Computed values

Calculations on hexagonal GaZr2(10-10) surface (No. 194) (16.7-Å-thick slab) with r²SCAN-L yield a DOS within ~0.2 eV of EF of 1.203 states/eV per atom.
Calculations on a slab cut parallel to the (10-10) plane of Cu3MgZn2 (≈11-Å-thick layer) with HSE06 hybrid DFT yield a work function Φ of 4.12 eV.
Calculations on monoclinic CoSi (No. 12) with r²SCAN+rVV10 yield a DOS within ~0.4 eV of EF of 0.510 states/eV per atom.
With HSE06 hybrid DFT, we obtain for orthorhombic ordered Hg0.25Zn0.75S0.25Te0.75(010) surface (No. 38) (21.2-Å-thick slab) an EA of 4.74 eV.